Relaxed structures from a DFT study of these cases:
- C on Si's site with added F near the interface of SiO2 on the polar faces of 4H-SiC
- C on Si's site near the interface of SiO2 on the polar faces of 4H-SiC

They can include metastable forms and reference structures, such as a clean host or a free molecule. Learned potentials proposed many of the starting structures, and made any amorphous part.

A periodic cell (C92FH8O63Si119, charge -1), relaxed in r2SCAN:
283
Lattice="11.0972 0 0 -0.4268 11.089 0 -0.8096 0.6209 25.9901" pbc="T T T"
C 4.059 4.627 0.496
C 4.929 1.625 0.635
C 3.173 7.618 0.63
C 7.957 1.034 0.725
C 1.882 2.373 0.746
C 0.969 5.292 0.718
C 6.157 6.855 0.695
C 8.273 9.019 0.693
C 2.314 10.551 0.746
C 10.847 0.103 0.753
C 10.009 3.043 0.774
C 7.029 3.881 0.768
C 9.179 6.057 0.806
C 0.18 8.28 0.792
C 5.3 9.807 0.772
Si 3.622 2.889 1.224
Si 2.751 5.844 1.164
Si 6.591 2.166 1.34
Si 5.735 5.121 1.289
Si 7.851 7.313 1.347
Si 4.877 8.077 1.33
Si 1.892 8.809 1.336
Si 7.029 10.313 1.261
Si 1.455 0.652 1.369
Si 0.601 3.57 1.374
Si 8.733 4.308 1.383
Si -0.229 6.576 1.426
Si 9.98 9.49 1.369
Si 4.03 11.034 1.352
Si 9.628 1.356 1.484
C 3.613 2.889 3.15
C 2.744 5.833 3.115
C 1.461 0.659 3.247
C 6.587 2.141 3.224
C 0.611 3.598 3.25
C 5.722 5.101 3.185
C 7.87 7.309 3.225
C 4.873 8.063 3.209
C 1.897 8.796 3.221
C 9.993 9.511 3.247
C 7.027 10.302 3.18
C 4.027 11.027 3.229
C 9.594 1.378 3.317
C 8.729 4.346 3.252
C -0.228 6.562 3.277
Si 3.176 1.169 3.848
Si 5.302 3.377 3.836
Si 2.332 4.115 3.814
Si 7.432 5.584 3.849
Si 4.441 6.331 3.817
Si 1.489 7.062 3.844
Si 6.586 8.561 3.832
Si 6.163 0.419 3.853
Si 0.202 1.885 3.913
Si 8.291 2.622 3.883
Si 10.438 4.834 3.885
Si 9.575 7.794 3.883
Si 3.599 9.297 3.858
Si 0.61 10.017 3.874
Si 8.719 10.741 3.891
C 6.159 0.406 5.742
C 3.17 1.164 5.746
C 5.302 3.37 5.733
C 2.331 4.115 5.722
C 7.433 5.584 5.736
C 4.443 6.332 5.716
C 1.483 7.063 5.736
C 6.581 8.554 5.726
C 3.596 9.294 5.748
C 0.188 1.887 5.784
C 8.286 2.62 5.759
C 10.433 4.839 5.759
C 9.576 7.797 5.761
C 0.609 10.02 5.764
C 8.714 10.744 5.767
Si 1.467 0.659 6.4
Si 9.566 1.384 6.385
Si 6.575 2.127 6.375
Si 3.6 2.884 6.381
Si 0.627 3.618 6.38
Si 8.718 4.349 6.371
Si 5.72 5.102 6.357
Si 2.752 5.834 6.376
Si -0.226 6.567 6.371
Si 7.856 7.316 6.362
Si 4.874 8.056 6.366
Si 1.895 8.789 6.385
Si 9.998 9.521 6.399
Si 7.005 10.267 6.392
Si 4.022 11.018 6.381
C 8.721 4.343 8.24
C 5.715 5.105 8.233
C -0.223 6.571 8.24
C 7.853 7.32 8.229
C 1.459 0.662 8.286
C 9.56 1.378 8.253
C 6.568 2.118 8.253
C 3.597 2.88 8.275
C 0.629 3.617 8.253
C 2.747 5.833 8.267
C 4.873 8.054 8.252
C 1.889 8.79 8.268
C 9.993 9.524 8.278
C 7 10.269 8.276
C 4.013 11.018 8.269
Si 6.982 3.853 8.836
Si 9.151 6.1 8.836
Si 7.857 0.904 8.921
Si 4.865 1.647 8.934
Si 1.894 2.392 8.926
Si 10.024 3.09 8.86
Si 4.023 4.604 8.915
Si 1.042 5.335 8.913
Si 6.16 6.825 8.894
Si 3.171 7.559 8.908
Si 0.179 8.29 8.904
Si 8.277 9.028 8.915
Si 5.288 9.781 8.902
Si 2.311 10.516 8.913
Si -0.684 11.254 8.915
C 10.036 3.065 10.718
C 6.972 3.848 10.679
C 9.149 6.102 10.67
C 7.848 0.905 10.832
C 1.891 2.398 10.829
C 4.028 4.607 10.815
C 1.047 5.326 10.815
C 6.158 6.833 10.779
C 3.168 7.567 10.804
C 0.167 8.284 10.789
C 8.264 9.031 10.803
C 5.27 9.793 10.784
C 2.298 10.521 10.798
C -0.695 11.257 10.804
C 4.858 1.652 10.855
Si 8.723 4.342 11.113
Si 1.441 0.667 11.418
Si 6.586 2.17 11.443
Si 5.764 5.102 11.39
Si -0.271 6.538 11.403
Si 4.885 8.073 11.422
Si 1.866 8.793 11.418
Si 9.975 9.524 11.409
Si 6.968 10.251 11.433
Si 9.552 1.393 11.483
Si 3.584 2.904 11.498
Si 0.587 3.608 11.466
Si 2.761 5.846 11.457
Si 7.871 7.287 11.484
Si 3.99 11.004 11.471
C 8.737 4.284 12.832
C 1.43 0.67 13.276
C 5.821 5.106 13.261
C -0.251 6.498 13.288
C 7.964 7.197 13.307
C 4.916 8.177 13.319
C 1.828 8.802 13.292
C 9.963 9.525 13.271
C 6.841 10.223 13.319
C 6.587 2.207 13.355
C 0.552 3.602 13.422
C 2.822 5.89 13.358
C 3.96 11.013 13.395
C 9.509 1.363 13.488
C 3.563 2.933 13.461
Si 7.662 5.456 13.788
Si 9.584 7.753 13.84
Si 8.332 2.858 13.898
Si 10.186 4.775 13.851
Si 4.626 6.385 13.916
Si 1.424 7.061 13.895
Si 0.555 10.035 13.894
Si 6.095 0.496 13.954
Si 3.114 1.166 13.963
Si 0.168 1.845 14.01
Si 5.331 3.451 13.951
Si 2.249 4.216 14.039
C 6.077 9.004 13.985
Si 3.492 9.249 14.02
Si 8.601 10.623 13.975
C 8.714 4.388 15.153
O 6.023 9.035 15.2
H 1.293 7.127 15.343
O 9.818 7.887 15.473
O 0.615 10.219 15.547
O 6.004 0.646 15.563
O 2.921 1.035 15.6
O 5.503 3.661 15.585
O 4.828 6.222 15.55
O 3.267 8.971 15.641
O 8.569 10.236 15.589
O 0.393 1.656 15.678
O 2.012 4.507 15.663
Si 1.502 0.543 16.233
H 8.701 4.441 16.239
Si 8.79 8.795 16.312
Si 5.214 4.961 16.504
F 7.549 7.812 16.472
Si 6.226 0.847 17.126
H 10.399 1.795 17.093
Si 2.43 5.17 17.09
O 2.497 6.783 17.116
Si 3.133 8.282 17.111
O 7.445 1.887 17.337
O 3.911 4.608 17.406
O 6.305 5.293 17.649
O 4.892 1.51 17.79
O 4.612 8.248 17.769
O 9.223 9.001 17.85
O 6.137 10.494 17.788
O 1.214 11.5 17.836
O 10.012 1.564 17.951
O 2.142 9.12 18.093
O 1.525 4.622 18.321
Si 8.616 2.2 18.403
O 8.756 3.814 18.584
Si 5.677 9.154 18.572
O 9.018 6.522 18.765
Si 8.549 8.062 18.994
O 6.941 8.252 19.017
Si 1.52 10.34 18.954
Si 4.563 2.274 19.18
Si 5.891 5.101 19.238
O 2.99 2.632 19.302
O 5.468 3.56 19.461
Si 8.713 5.128 19.531
Si 1.886 3.748 19.647
H 4.856 6.032 19.68
O 0.139 10.04 19.735
O 8.181 1.466 19.787
O 4.952 9.65 19.924
O 7.223 5.301 20.142
O 0.518 3.061 20.188
O 2.571 10.706 20.156
O 4.99 1.239 20.343
O 9.128 8.582 20.404
Si 4.121 10.809 20.649
O 9.781 4.914 20.721
O 2.439 4.695 20.875
Si -0.942 9.726 20.889
Si 8.695 1.188 21.287
Si -0.512 3.639 21.31
O 9.296 11.022 21.342
O 9.54 2.5 21.74
O 1.052 6.729 21.767
O 7.38 0.95 22.227
Si 1.661 5.277 22.176
O -0.174 9.085 22.168
O 4.566 10.662 22.206
O 0.432 4.238 22.511
Si 0.203 7.655 22.789
Si 5.645 11.53 23.063
O 9.964 6.814 23.21
O 2.55 5.535 23.504
O 5.224 1.569 23.822
O 8.832 4.458 24.088
O 1.146 7.882 24.091
O 4.096 3.695 24.214
O 9.761 2.027 24.313
O 5.091 5.981 24.311
O 3.939 8.173 24.27
O 6.676 8.245 24.272
O 2.379 10.099 24.324
O 8.714 10.365 24.328
O 6.17 10.658 24.308
O -0.001 11.242 24.325
O 2.627 1.568 24.354
Si 9.587 5.876 24.464
Si 3.684 5.175 24.604
Si 4.076 2.198 24.741
Si 5.325 7.506 24.819
Si 2.447 8.55 24.776
Si 7.318 9.666 24.832
Si 1.499 11.308 24.894
Si 9.631 11.621 24.881
Si 8.794 3.12 25.037
O 7.44 2.141 25.315
O -0.1 5.65 25.279
O 8.54 6.756 25.347
H 0.989 3.005 25.641
H 6.251 4.489 25.664
H -0.65 8.855 25.687
H 4.458 10.436 25.669

A periodic cell (C92FH8O63Si119, net moment 1 μB), relaxed in r2SCAN:
283
Lattice="11.0972 0 0 -0.4268 11.089 0 -0.8096 0.6209 25.9901" pbc="T T T"
C 4.058 4.632 0.496
C 4.932 1.633 0.642
C 3.165 7.62 0.611
C 7.961 1.038 0.731
C 0.971 5.298 0.722
C 6.156 6.859 0.689
C 8.273 9.025 0.692
C 10.849 0.109 0.755
C 1.885 2.381 0.754
C 10.013 3.049 0.78
C 7.034 3.888 0.77
C 9.183 6.064 0.807
C 0.181 8.286 0.795
C 5.304 9.813 0.775
C 2.317 10.558 0.751
Si 3.626 2.897 1.227
Si 2.753 5.85 1.164
Si 6.597 2.173 1.341
Si 5.737 5.127 1.284
Si 7.852 7.317 1.342
Si 4.875 8.08 1.32
Si 1.894 8.814 1.331
Si 7.033 10.318 1.265
Si 1.458 0.659 1.37
Si 0.605 3.577 1.379
Si 8.738 4.315 1.385
Si -0.226 6.582 1.429
Si 9.981 9.497 1.368
Si 4.034 11.04 1.353
Si 9.633 1.363 1.489
C 2.752 5.84 3.124
C 6.599 2.151 3.231
C 3.622 2.898 3.158
C 5.732 5.108 3.189
C 7.878 7.314 3.227
C 4.881 8.067 3.208
C 1.907 8.8 3.221
C 7.037 10.31 3.188
C 4.039 11.034 3.232
C 1.469 0.668 3.251
C 9.604 1.389 3.326
C 0.619 3.608 3.26
C 8.738 4.354 3.261
C -0.22 6.568 3.284
C 10.001 9.519 3.252
Si 3.188 1.177 3.845
Si 5.314 3.385 3.838
Si 2.34 4.123 3.82
Si 4.453 6.335 3.82
Si 1.497 7.068 3.848
Si 6.597 8.566 3.83
Si 6.175 0.431 3.856
Si 0.212 1.895 3.917
Si 8.302 2.632 3.892
Si 10.446 4.842 3.894
Si 7.441 5.591 3.854
Si 9.584 7.8 3.883
Si 3.61 9.303 3.852
Si 0.623 10.024 3.867
Si 8.731 10.753 3.894
C 3.19 1.172 5.745
C 5.32 3.379 5.742
C 2.341 4.122 5.737
C 4.463 6.335 5.729
C 1.492 7.069 5.749
C 6.602 8.56 5.734
C 3.615 9.301 5.745
C 6.178 0.424 5.751
C 0.204 1.898 5.795
C 8.303 2.635 5.779
C 10.443 4.847 5.779
C 7.449 5.592 5.751
C 9.59 7.805 5.767
C 0.631 10.028 5.759
C 8.733 10.762 5.778
Si 1.49 0.667 6.389
Si 9.586 1.404 6.401
Si 6.594 2.146 6.392
Si 3.618 2.891 6.377
Si 0.635 3.625 6.397
Si 8.732 4.362 6.394
Si 5.741 5.101 6.373
Si 2.767 5.842 6.379
Si -0.221 6.575 6.386
Si 7.878 7.32 6.371
Si 4.892 8.064 6.358
Si 1.916 8.796 6.377
Si 10.021 9.533 6.384
Si 7.023 10.28 6.384
Si 4.043 11.026 6.375
C 4.896 8.064 8.246
C 1.493 0.67 8.273
C 9.587 1.41 8.286
C 6.596 2.143 8.289
C 3.621 2.886 8.271
C 0.635 3.626 8.288
C 8.737 4.361 8.281
C 5.747 5.098 8.268
C 2.767 5.843 8.275
C -0.223 6.576 8.276
C 7.881 7.322 8.256
C 1.919 8.796 8.265
C 10.027 9.539 8.26
C 7.024 10.282 8.268
C 4.045 11.024 8.267
Si 7.88 0.913 8.922
Si 4.89 1.653 8.931
Si 1.922 2.397 8.913
Si 10.02 3.133 8.923
Si 7.032 3.866 8.914
Si 4.039 4.606 8.91
Si 1.062 5.35 8.918
Si 9.157 6.087 8.903
Si 6.168 6.833 8.878
Si 3.203 7.568 8.908
Si 0.211 8.304 8.891
Si 8.313 9.053 8.874
Si 5.317 9.785 8.896
Si 2.344 10.523 8.9
Si -0.646 11.267 8.891
C 8.32 9.064 10.749
C 7.886 0.908 10.83
C 1.931 2.401 10.805
C 10.025 3.129 10.834
C 7.039 3.861 10.814
C 4.038 4.609 10.809
C 1.064 5.349 10.818
C 9.144 6.086 10.807
C 6.165 6.837 10.757
C 3.217 7.575 10.818
C 0.216 8.299 10.772
C 5.317 9.788 10.79
C 2.344 10.524 10.785
C -0.64 11.269 10.768
C 4.891 1.649 10.851
Si 1.493 0.674 11.395
Si 9.61 1.39 11.438
Si 0.648 3.615 11.448
Si 5.752 5.108 11.384
Si 2.775 5.857 11.449
Si -0.238 6.576 11.404
Si 7.857 7.36 11.359
Si 1.921 8.804 11.41
Si 10.039 9.543 11.369
Si 7.022 10.257 11.413
Si 6.609 2.14 11.467
Si 3.62 2.898 11.489
Si 8.745 4.351 11.46
Si 4.932 8.077 11.457
Si 4.034 10.996 11.463
C 1.502 0.674 13.249
C 5.748 5.118 13.241
C 7.752 7.502 13.227
C 10.057 9.538 13.238
C 9.622 1.347 13.34
C 0.664 3.598 13.335
C -0.273 6.583 13.279
C 1.938 8.807 13.284
C 6.99 10.124 13.305
C 6.609 2.109 13.377
C 8.664 4.482 13.355
C 2.791 5.903 13.352
C 5.102 8.126 13.408
C 4.025 10.977 13.385
C 3.629 2.921 13.453
Si 7.379 5.764 13.802
Si 9.556 7.834 13.8
C 6.678 8.596 13.81
Si 4.557 6.365 13.932
Si 1.433 7.115 13.898
Si 0.657 10.044 13.873
Si 8.731 10.695 13.879
Si 6.163 0.344 13.97
Si 3.181 1.15 13.952
Si 0.236 1.865 13.963
Si 8.352 2.53 14.008
Si 5.384 3.415 13.965
Si 2.314 4.199 14.024
Si -0.592 4.829 13.955
Si 3.631 9.223 14.037
C 9.219 3.888 14.897
H 1.251 7.174 15.343
O 6.833 8.594 15.252
F 7.356 5.856 15.41
O 9.418 7.905 15.425
O 0.685 10.207 15.519
O 8.675 10.466 15.511
O 2.964 1.032 15.581
O 0.427 1.649 15.624
O 5.575 3.665 15.588
O 2.027 4.453 15.637
O 4.698 6.165 15.559
O 3.349 8.919 15.646
O 5.606 11.446 15.585
H 8.695 4.386 15.703
Si 8.296 8.947 15.982
Si 1.534 0.548 16.202
Si 5.196 4.947 16.523
Si 6.177 0.68 17.148
H 10.367 1.749 17.059
Si 2.404 5.109 17.083
O 2.404 6.73 17.093
Si 3.066 8.218 17.102
O 7.402 1.715 17.313
O 3.884 4.546 17.394
O 8.427 8.849 17.559
O 4.84 1.41 17.722
O 6.226 5.322 17.705
O 1.65 0.426 17.803
O 4.514 8.111 17.8
O 9.982 1.51 17.914
O 6.004 10.344 17.893
O 2.095 9.114 18.046
Si 8.57 2.129 18.35
O 1.498 4.546 18.303
O 8.672 3.755 18.443
O 8.877 6.451 18.661
Si 5.509 9.011 18.684
Si 8.277 7.94 18.883
Si 1.468 10.333 18.914
Si 4.54 2.179 19.121
O 6.686 8.01 19.162
O 2.983 2.575 19.274
Si 5.847 5.006 19.283
O 5.486 3.437 19.38
Si 8.662 5.038 19.439
Si 1.872 3.678 19.636
O 0.041 10.026 19.592
O 8.142 1.454 19.759
H 4.789 5.86 19.813
O 4.753 9.501 20.008
O 7.21 5.172 20.146
O 9.03 8.61 20.13
O 0.52 2.966 20.178
O 2.458 10.685 20.169
O 4.964 1.127 20.266
O 9.787 4.829 20.576
Si 10.06 9.682 20.743
Si 4.011 10.754 20.678
O 2.417 4.632 20.861
Si 8.65 1.154 21.256
Si -0.532 3.582 21.262
O 9.222 10.963 21.273
O 9.514 2.454 21.717
O 1.046 6.689 21.731
O -0.276 8.993 22.001
O 7.332 0.92 22.192
Si 1.636 5.235 22.155
O 4.485 10.677 22.228
O 0.383 4.216 22.466
Si 0.182 7.635 22.721
Si 5.608 11.52 23.058
O 9.963 6.789 23.19
O 2.514 5.496 23.495
O 5.222 1.571 23.834
O 1.134 7.941 24.006
O 8.833 4.46 24.098
O 4.106 3.7 24.218
O 9.771 2.034 24.313
O 5.069 5.989 24.299
O 3.93 8.18 24.256
O 6.675 8.241 24.272
O 2.392 10.121 24.331
O 8.703 10.379 24.325
O 6.152 10.644 24.291
O -0.002 11.231 24.327
O 2.618 1.586 24.363
Si 9.593 5.877 24.465
Si 3.667 5.175 24.594
Si 4.073 2.205 24.747
Si 2.433 8.561 24.747
Si 5.315 7.51 24.809
Si 7.311 9.669 24.826
Si 1.497 11.32 24.898
Si 9.631 11.625 24.88
Si 8.8 3.121 25.041
O 7.45 2.135 25.322
O -0.089 5.67 25.279
O 8.553 6.765 25.348
H 0.994 3.016 25.649
H 6.257 4.496 25.665
H -0.65 8.857 25.69
H 4.464 10.445 25.672

A periodic cell (C92FH8O63Si119, net moment 1 μB), relaxed in r2SCAN:
283
Lattice="11.0972 0 0 -0.4268 11.089 0 -0.8096 0.6209 25.9901" pbc="T T T"
C 4.06 4.629 0.496
C 4.929 1.627 0.635
C 3.174 7.62 0.629
C 7.957 1.035 0.724
C 1.882 2.375 0.746
C 0.97 5.294 0.717
C 6.158 6.857 0.694
C 8.274 9.02 0.694
C 2.315 10.552 0.745
C 10.847 0.104 0.752
C 10.009 3.045 0.773
C 7.029 3.883 0.768
C 9.18 6.059 0.806
C 0.181 8.282 0.792
C 5.301 9.809 0.772
Si 3.622 2.891 1.22
Si 2.752 5.846 1.16
Si 6.591 2.168 1.337
Si 5.736 5.123 1.285
Si 7.852 7.314 1.344
Si 4.878 8.079 1.327
Si 1.893 8.811 1.333
Si 7.03 10.315 1.257
Si 4.03 11.036 1.349
Si 1.455 0.654 1.365
Si 0.601 3.572 1.371
Si 8.733 4.31 1.38
Si -0.228 6.578 1.424
Si 9.98 9.492 1.366
Si 9.629 1.358 1.482
C 2.744 5.835 3.115
C 1.46 0.661 3.247
C 6.587 2.143 3.224
C 3.613 2.891 3.15
C 5.722 5.103 3.185
C 7.87 7.311 3.226
C 4.873 8.065 3.209
C 1.897 8.798 3.221
C 9.993 9.513 3.248
C 7.027 10.304 3.18
C 4.027 11.029 3.229
C 9.594 1.38 3.318
C 0.611 3.6 3.25
C 8.729 4.347 3.253
C -0.228 6.563 3.278
Si 6.163 0.421 3.848
Si 3.176 1.171 3.843
Si 5.302 3.378 3.831
Si 2.332 4.117 3.809
Si 7.432 5.586 3.845
Si 4.441 6.332 3.812
Si 1.49 7.064 3.84
Si 6.586 8.563 3.826
Si 0.202 1.887 3.909
Si 8.29 2.624 3.879
Si 10.438 4.835 3.881
Si 9.576 7.796 3.878
Si 3.599 9.299 3.853
Si 0.611 10.019 3.869
Si 8.719 10.743 3.886
C 6.158 0.409 5.742
C 3.17 1.167 5.746
C 5.301 3.372 5.734
C 2.33 4.117 5.723
C 7.433 5.586 5.737
C 4.443 6.334 5.716
C 1.483 7.065 5.737
C 6.581 8.556 5.726
C 3.595 9.296 5.748
C 0.187 1.889 5.785
C 8.286 2.622 5.761
C 10.432 4.841 5.761
C 9.576 7.799 5.761
C 0.609 10.023 5.764
C 8.713 10.747 5.768
Si 1.467 0.661 6.394
Si 9.566 1.386 6.38
Si 6.574 2.129 6.369
Si 3.599 2.886 6.376
Si 0.627 3.619 6.374
Si 8.718 4.351 6.365
Si 5.719 5.103 6.351
Si 2.751 5.835 6.37
Si -0.226 6.569 6.364
Si 7.855 7.318 6.354
Si 4.873 8.058 6.357
Si 1.894 8.791 6.378
Si 9.998 9.523 6.391
Si 7.005 10.27 6.383
Si 4.021 11.021 6.374
C 8.72 4.346 8.244
C 5.714 5.106 8.235
C -0.224 6.572 8.241
C 7.852 7.323 8.23
C 1.459 0.664 8.286
C 9.559 1.381 8.255
C 6.567 2.12 8.255
C 3.596 2.882 8.276
C 0.627 3.618 8.255
C 2.746 5.834 8.268
C 4.871 8.057 8.251
C 1.888 8.792 8.269
C 9.993 9.527 8.278
C 6.999 10.272 8.275
C 4.012 11.02 8.268
Si 6.98 3.854 8.831
Si 9.151 6.101 8.822
Si 7.856 0.907 8.913
Si 4.864 1.649 8.928
Si 1.894 2.394 8.921
Si 10.024 3.092 8.855
Si 4.021 4.605 8.91
Si 1.042 5.335 8.906
Si 6.154 6.827 8.879
Si 3.168 7.561 8.901
Si 0.179 8.293 8.897
Si 8.277 9.036 8.9
Si 5.285 9.785 8.892
Si 2.311 10.518 8.906
Si -0.684 11.257 8.909
C 10.033 3.068 10.724
C 6.971 3.849 10.682
C 9.153 6.099 10.671
C 7.848 0.906 10.833
C 1.89 2.4 10.83
C 4.028 4.61 10.819
C 1.047 5.327 10.816
C 6.153 6.834 10.778
C 3.167 7.568 10.804
C 0.167 8.285 10.789
C 8.264 9.035 10.801
C 5.268 9.796 10.781
C 2.297 10.523 10.797
C -0.695 11.259 10.805
C 4.856 1.654 10.856
Si 8.718 4.338 11.11
Si 1.443 0.67 11.414
Si 6.582 2.168 11.439
Si 5.761 5.1 11.387
Si -0.263 6.541 11.393
Si 7.871 7.287 11.4
Si 4.878 8.081 11.413
Si 1.868 8.797 11.412
Si 9.98 9.528 11.402
Si 6.962 10.256 11.424
Si 9.552 1.391 11.477
Si 3.582 2.904 11.497
Si 0.588 3.608 11.463
Si 2.76 5.847 11.453
Si 3.987 11.007 11.466
C 8.743 4.282 12.836
C 1.433 0.674 13.274
C 5.815 5.108 13.268
C -0.256 6.492 13.286
C 8.071 7.097 13.259
C 4.923 8.178 13.314
C 1.828 8.803 13.29
C 9.967 9.534 13.275
C 6.842 10.212 13.316
C 6.586 2.205 13.358
C 0.552 3.602 13.423
C 2.818 5.89 13.359
C 3.96 11.012 13.396
C 9.513 1.36 13.489
C 3.562 2.934 13.465
Si 7.639 5.381 13.831
Si 8.333 2.836 13.901
Si 10.191 4.764 13.86
Si 4.612 6.383 13.928
Si 1.433 7.066 13.9
Si 9.657 7.786 13.871
Si 0.567 10.049 13.898
Si 6.09 0.499 13.959
Si 3.114 1.168 13.968
Si 0.174 1.845 14.016
Si 5.323 3.444 13.961
Si 2.246 4.214 14.049
C 6.051 9.028 13.983
Si 3.486 9.254 14.022
Si 8.603 10.632 13.987
C 8.71 4.36 15.163
O 6.062 8.995 15.195
H 1.284 7.129 15.346
O 9.84 7.905 15.493
O 0.619 10.223 15.547
O 6.018 0.618 15.565
O 2.924 1.032 15.602
O 5.51 3.665 15.587
O 4.832 6.222 15.554
O 3.282 8.961 15.636
O 8.572 10.233 15.596
O 0.399 1.659 15.679
O 2 4.511 15.665
Si 1.506 0.546 16.245
H 8.684 4.407 16.249
Si 8.802 8.806 16.342
F 7.582 7.788 16.446
Si 5.209 4.96 16.517
Si 6.234 0.834 17.135
H 10.413 1.813 17.116
Si 2.421 5.167 17.099
O 2.493 6.782 17.105
Si 3.132 8.278 17.118
O 7.456 1.873 17.329
O 3.902 4.603 17.401
O 6.302 5.297 17.653
O 4.898 1.499 17.783
O 4.611 8.242 17.768
O 6.143 10.476 17.787
O 1.213 11.499 17.843
O 9.216 9.003 17.874
O 10.014 1.555 17.959
O 2.136 9.123 18.081
O 1.518 4.617 18.325
Si 8.617 2.194 18.409
O 8.755 3.812 18.568
Si 5.675 9.144 18.582
O 9.021 6.518 18.765
Si 8.546 8.051 19.018
O 6.937 8.232 19.009
Si 1.515 10.333 18.963
Si 4.565 2.264 19.177
Si 5.898 5.091 19.248
O 2.995 2.632 19.289
O 5.48 3.546 19.444
Si 8.722 5.119 19.529
Si 1.888 3.741 19.653
H 4.858 6.016 19.691
O 0.131 10.028 19.729
O 8.175 1.464 19.788
O 4.951 9.641 19.928
O 7.233 5.29 20.142
O 0.525 3.045 20.191
O 2.568 10.693 20.16
O 4.987 1.228 20.335
O 9.119 8.578 20.422
O 9.796 4.903 20.709
Si 4.119 10.801 20.657
O 2.442 4.691 20.875
Si -0.943 9.723 20.897
Si 8.691 1.185 21.291
Si -0.505 3.629 21.314
O 9.295 11.022 21.338
O 9.537 2.498 21.739
O 1.054 6.726 21.765
O 7.377 0.945 22.226
Si 1.664 5.275 22.178
O -0.168 9.084 22.169
O 4.565 10.659 22.21
O 0.437 4.232 22.511
Si 0.207 7.652 22.79
Si 5.643 11.527 23.068
O 9.967 6.814 23.208
O 2.552 5.534 23.503
O 5.223 1.568 23.822
O 8.832 4.46 24.088
O 1.151 7.88 24.091
O 4.102 3.696 24.214
O 9.761 2.029 24.312
O 5.094 5.983 24.311
O 3.943 8.177 24.269
O 6.68 8.244 24.271
O 2.381 10.102 24.323
O 8.714 10.367 24.327
O 6.169 10.657 24.312
O -0.001 11.242 24.324
O 2.625 1.572 24.354
Si 9.588 5.877 24.464
Si 3.688 5.176 24.603
Si 4.075 2.199 24.739
Si 5.328 7.508 24.817
Si 2.45 8.552 24.774
Si 7.321 9.665 24.831
Si 1.499 11.311 24.892
Si 9.632 11.623 24.879
Si 8.794 3.121 25.035
O 7.44 2.142 25.315
O -0.099 5.65 25.28
O 8.543 6.759 25.348
H 0.99 3.007 25.64
H 6.252 4.492 25.664
H -0.649 8.856 25.687
H 4.458 10.438 25.669
